DFT results

Q: What does PET-OMat-S+D3(BJ) (machine-learned potential) give for trigonal HfZrTiS6 (hafnium zirconium titanium sulfide) (space group #156) (uniaxial [11-20] strain of -0.75%)?
A: The strain energy is 0.446 meV per atom and the axial stress under uniaxial loading (tensile positive) is -0.940 GPa.

Q: What does DFT (PBEsol) give for tetragonal CuFSeSr (space group #129)?
A: The isotropic shear modulus μ (Hill approximation) is 30.13 GPa, the VRH-averaged elastic modulus E is 78.71 GPa, the elastic stiffness constant C11 is 132.4 GPa, the elastic stiffness constant C12 is 31.71 GPa and the elastic stiffness constant C13 is 50.50 GPa.